formula; space group; system; functional; remark; result
Mn at the Σ9 (221)[1-10] symmetric tilt grain boundary in bcc Mo; -; substituting for Mo, 1.12 solute atoms per nm²; LDA; the functionals differ on the solute's moment; m_Mn, magnetic moment of the Mn solute 0.00 μ_B
freestanding (110)-oriented Hf0.5Zr0.5O2 thin film 8 cation layers thick, cut from the ferroelectric orthorhombic Pca2_1 phase; -; polar axis c, Hf and Zr in alternate planes, with 1 × (O added as a peroxide) on each face per 37 Å² cell; r2SCAN+rVV10; not checked against measurements; "interlayer spacing between cation layers 1 and 2 (numbered from the surface, averaged over both faces) 1.447 Å; interlayer spacing between cation layers 2 and 3 (numbered from the surface, averaged over both faces) 2.125 Å; interlayer spacing between cation layers 3 and 4 (numbered from the surface, averaged over both faces) 1.558 Å; interlayer spacing between cation layers 4 and 5 (numbered from the surface, averaged over both faces) 2.071 Å"
H-terminated Si(110) (apart from the reaction site); -; band of the Si-Cl stretch of Cl bonded to Si (one mode per cell) at the reacting site before the step Cl* + H* → HCl(g) (at two bonded surface atoms (Si-Cl and Ge-H)), 1.3 nm² cell; rev-vdW-DF2; -; ω_harm 487 1/cm
SiC; F-43m; in tension along [210], other stresses relaxed; HSE06 on r2SCAN geometries; on a coarse k-mesh that may miss the band edges; band gap at the r2SCAN maximum stress 0.00 eV